PdAu3Al (C2/m), (001) surface, 18.4 Å film / hybrid DFT (HSE06) / electron work function 4.5 eV
YMnC2 (P63/mmc) / PET-OMat-S (machine-learned potential) / V/N 12 Å^3/atom
Pt2CuAl (P4/mmm), Al-site As, 1 in 8 / PET-OMat-S (machine-learned potential) / energy of substitution 2.5 eV
NiAs-type aluminium phosphide (P63/mmc), Al-site Na, 1 in 24 / DFT (r2SCAN) (remark: doubtful) / electronic DOS in a window of about ±0.4 eV centered on the Fermi energy 0.232 states/eV per atom
iridium diphosphide (P21/c), P-site Sb (site 2 of 2), 6.25% Sb / r²SCANh / calculated width of the largest electronic gap close to EF 1.053 eV / calculated energy of the lowest unoccupied state relative to the highest occupied state 1.053 eV [measured: undoped IrP2 (arsenopyrite, P21/c): optical gap = 1.1 eV (single crystal, 295 K, contains 0.24 wt% Sn and 0.006 wt% Cu, optical absorption)]
Li4OBr2 (I4/mmm), (1 0 0) slab, 3.9 Å film / hybrid DFT (HSE06) / EA 1.6 eV
Mo3VS4Te4 (Imm2), neutral Te vacancy (next to 1 Mo and 2 V), 24-atom cell / rVV10 / mean radial displacement of the defect's first coordination shell (positive outward) 0.070 Å / maximum host-atom displacement 0.161 Å
Pd3In (P63/mmc) / DFT-PBEsol / bulk modulus B0 172 GPa
Ca2RuRh3Si4 (P-4m2), neutral Ca vacancy, 30-atom cell, from the pure elements / DFT-PBEsol / formation energy E_f 3.8 eV
K3TeH (Pm-3m) / DD-RSH-CAM / calculated width of the largest electronic gap close to EF 4.859 eV / calculated energy of the lowest unoccupied state relative to the highest occupied state 4.859 eV
MoNiAs (P-62m), (10-10) surface, 20.6 Å film / hybrid DFT (HSE06) / electron work function 4.2 eV
Sr6Te5Se (C2/m) / BEEF-vdW (remark: doubtful) / effective mass of electrons 0.38 m_e
ZrRuAl (Cmcm), neutral Ru vacancy, 36-atom cell / hybrid DFT (HSE06) / electronic DOS in a window of about ±0.4 eV centered on the Fermi energy 0.449 states/eV per atom
Fe3SnC (Pm-3m) / hybrid DFT (HSE06) / electronic DOS in a window of about ±0.4 eV centered on the Fermi energy 0.147 states/eV per atom
Pt2CuAl3 (P-4m2), Ga substituting for Al (next to 4 Pt), 1 in 12 / DFT (r2SCAN) / electronic DOS in a window of about ±0.4 eV centered on the Fermi energy 0.367 states/eV per atom
Ni3Ge4 (C2/m), (0 0 1) slab, 4.7 Å film / HISS / calculated bandgap 0.0 eV
TbRh2Ge2 (I4/mmm), (1 0 0) slab, 6.1 Å film / hybrid DFT (HSE06) / electronic DOS in a window of about ±0.2 eV centered on the Fermi energy 0.378 states/eV per atom / spin polarization around the Fermi energy 17.18 % / largest local magnetic moment (spin contribution) 6.141 μ_B
α-neodymium metaborate / BEEF-vdW / largest local magnetic moment (spin contribution) 2.839 μ_B
SrInP (P4/nmm), (100) surface, 6.4 Å film / PET-OMat-S (machine-learned potential) / surface energy per unit area 0.7 J/m^2
Ca3Mg4 (P63/m), (0001) slab, 8.2 Å film / AM05 / electron work function 2.3 eV
Li2SrSe2 (P-3m1), neutral Sr interstitial, 30-atom cell, from the pure elements / WC (remark: doubtful: it includes the strain energy of another functional's geometry) / formation energy E_f 2.3 eV
Zr3Pd2Al (P4/mmm), Zr-site Ta (next to 4 Al, 4 Pd and 4 Zr), 1 in 12 / DFT (LDA) / electronic DOS in a window of about ±0.4 eV centered on the Fermi energy 0.891 states/eV per atom
CsCl-type VRu, vanadium-site Fe, 12.5% Fe / DFT (r2SCAN) / electronic DOS in a window of about ±0.4 eV centered on the Fermi energy 0.940 states/eV per atom / spin polarization around the Fermi energy 47.05 % / total magnetic moment per cell 9.724 μ_B / largest local magnetic moment (spin contribution) 3.420 μ_B
MgLa2YO (P4/mmm), neutral La vacancy, 30-atom cell, from the pure elements / PET-MAD-S 1.6 (machine-learned potential) / formation energy E_f 1.7 eV